tantalum borate (space group I41/amd, no. 141) / DD-r²SCANH with spin-orbit coupling / calculated band gap: 6.0 eV
Na2LiNb3O9 (space group P3c1, no. 158) / r²SCAN / static dielectric constant: 37
Tl3FeF6 (space group Fm-3m, no. 225) / r²SCAN+U / calculated least direct gap: 2.68 eV
SiP2OF2 (space group P1, no. 1) / r²SCAN+rVV10 / density: 2.42 g/cm³ / energy above competing phases: 22 meV/atom / cohesive energy: 4.93 eV/atom